Formula, Symmetry, System, Method, Remark, Result
InAs (F-43m) with a substitutional lead concentration of 1.1×10²¹ cm⁻³ (6.25% of the indium sublattice), -, "neutral dopant repeated periodically, cell clamped at the dopant-free r2SCAN+rVV10 lattice, SO coupling ignored", r2SCAN, not checked against measurements; the doped cell's gap is inverted; its carriers are neither clearly free nor bound, dopant-induced energy shift of the lowest level arising from conduction-band-edge splitting in the majority-spin channel -0.258 eV; spectral weight of the lowest majority-spin level of the split conduction band minimum 88 %; energy change from undoped to doped crystal for the second-lowest majority-spin sublevel of the conduction band minimum 1.052 eV; spectral weight of the second-lowest CBM-derived level (majority spin) 10 %
monoclinic HfO2, P21/c, "N on O's site next to N on O's site, on the O site with 3 Hf neighbours at a mean 2.08 Å and the O site with 3 Hf neighbours at a mean 2.08 Å, net spin 0 μB at charge 0 and 1 μB at charge -1, in a metastable form at charge -1", HSE06, it has rearranged away from the named sites; one charge is never the lowest (negative U); the host also self-traps holes; such energies were too low in their lab check, "E_em^vert (h⁺ capture, initial q = -1) 3.69 eV"
monoclinic ZrO2, -, "interstitial hydrogen atom adjacent to a substitutional strontium impurity at the zirconium site, charge -1, atom: Sr with 7 O at 2.29 to 2.46 Å, part of the defect", r2SCAN ΔSCF, "such values missed their lab check, which had only other elements", Sr 3d core-level shift with respect to Sr_Zr in the -2 charge state 0.33 eV; initial-state Sr 3d binding-energy shift with respect to the Sr_Zr defect with charge -2 0.29 eV; final-state screening term in ΔE_B(Sr 3d) relative to Sr_Zr(q = -2) 0.04 eV
a-Al2O3 (7.2 OH/nm²), -, "C atom (in a molecule with no bond to the surface; bonded to 3 C and Ru; one of 2 alike) of intact adsorbed tricarbonyl(2,3-dimethylbutadiene)ruthenium, adsorbed at a surface density of 0.90 × 10¹⁴ per cm²", r2SCAN ΔSCF on r2SCAN+rVV10 geometries, "its lab check passed, but had no case like this; one small patch, and a learned potential made the glass; the surface is metastable, as it has a lower form", BE(C 1s) relative to E_vac of the surface prior to adsorption (single-line experimental calibration) 290.55 eV
O_N at an interfacial N dangling bond with three Ga back-bonds in Si3N4 on the polar faces of Al0.25Ga0.75N, -, "depth 1.0 Å in the Al0.25Ga0.75N, N-polar (000-1) face against Si3N4, interface 2", HISS, one site in one model; not checked against measurements, "passivation energy relative to molecular O2 and N2, E_F at Al0.25Ga0.75N mid-gap, negative when exothermic -4.08 eV"
(MeCp)Ir(CHD)/H2O thermal ALD process for Ir on Ir(100), -, "doses: 10 Pa for 2 s then 100 Pa for 10 s, with 5 s purges, chd: 1,3-cyclohexadiene", a mean-field microkinetic model on rev-vdW-DF2 (worse than guessing on published processes), "this model missed its lab check; the precursor already loosens a ligand as it lands; the model has no sink for the precursor's carbon, so any that stays limits growth; no growth of Ir, with solid C favoured; that may be false, as this functional puts deposition too far uphill", net growth per cycle of iridium at a deposition temperature of 100 °C 0.00 atoms/nm²
Nb, Im-3m, pure shear stress on the (112) plane in the [11-1] direction, r2SCAN, the structure may change to another form before the highest stress, strain normal to the shear plane at 28% shear strain 6.3 %
single Bi adatom at a close-packed step of W(110), -, -, transition-state theory on RPBE with r2SCAN+rVV10's prefactor, the same calculation in r2SCAN+rVV10 missed its lab check on barriers, jump rate per path over the step edge to the lower terrace at 25 °C 24 s⁻¹; jump rate per path over the step edge to the lower terrace at 100 °C 3400 s⁻¹; jump rate per path over the step edge to the lower terrace at 250 °C 980000 s⁻¹; jump rate per path over the step edge to the lower terrace at 400 °C 2.2e+07 s⁻¹